With DFT-HSE06, we obtain for a F–Al defect pair (F_O–Al_Zr) in ordered Hf0.5Zr0.5O2 (Pc) (polar orthorhombic phase, Hf and Zr in alternate (001) planes, charge -1, spin 1/2, on the O site with 1 Hf and 2 Zr at a mean 2.11 Å, about C1 symmetry, nucleus: F with 1 Al at 1.93 Å, 1 Hf at 2.42 Å and 1 Zr at 2.47 Å, part of the defect, 2.47 Å from the atom with the most spin) (remark: in a test radical the isotropic part was over 25% off the all-electron value) an isotropic ¹⁹F hyperfine coupling constant of 151 MHz and an anisotropic ¹⁹F hyperfine constant b (A∥ = a + 2b) of 22.0 MHz. Calculations on F on O's site next to Hf on Zr's site in monoclinic ZrO2 (P21/c) (charge 0, spin 1/2, on the O site with 3 Zr at a mean 2.09 Å, about C1 symmetry, nucleus: F with 1 Hf at 2.12 Å and 2 Zr at 2.23 to 2.29 Å, part of the defect, 2.23 Å from the atom with the most spin) with DFT-HSE06 (remark: in a test radical the isotropic part was over 25% off the all-electron value) yield an isotropic ¹⁹F hyperfine coupling constant of 19.8 MHz and an anisotropic ¹⁹F hyperfine constant b (A∥ = a + 2b) of 23.3 MHz. With r²SCAN on HSE06 geometries, we obtain for a F–Be defect pair (F_O–Be_Ga) in monoclinic Ga2O3 (charge +1, spin 1/2, on the Ga site with 4 O at a mean 1.84 Å and the O site with 3 Ga at a mean 1.91 Å, about C1 symmetry, nucleus: F with 1 Be at 1.71 Å, part of the defect, 2.63 Å from the atom with the most spin) (remark: in a test radical the isotropic part was over 25% off the all-electron value) an isotropic ¹⁹F hyperfine coupling constant of 6.40 MHz and an anisotropic ¹⁹F hyperfine constant b (A∥ = a + 2b) of 18.0 MHz. With DFT-HSE06, we obtain for a Zn–F defect pair (Zn_Al–F_O) in α-Al2O3 (charge +1, spin 1/2, about C1 symmetry, nucleus: F with 2 Al at 1.89 to 1.96 Å, part of the defect, 2.72 Å from the atom with the most spin) (remark: in a test radical the isotropic part was over 25% off the all-electron value) an isotropic ¹⁹F hyperfine coupling constant of -14.4 MHz and an anisotropic ¹⁹F hyperfine constant b (A∥ = a + 2b) of 2.10 MHz. Calculations on a Ti–F defect pair (Ti_Hf–F_O) in monoclinic HfO2 (P21/c) (charge -1, spin 1, on the O site with 3 Hf at a mean 2.08 Å, about C1 symmetry, nucleus: F with 2 Hf at 2.10 to 2.22 Å and 1 Ti at 2.22 Å, part of the defect, 2.22 Å from the atom with the most spin) with DFT-HSE06 (remark: in a test radical the isotropic part was over 25% off the all-electron value) yield an isotropic ¹⁹F hyperfine coupling constant of -0.37 MHz and an anisotropic ¹⁹F hyperfine constant b (A∥ = a + 2b) of 5.33 MHz.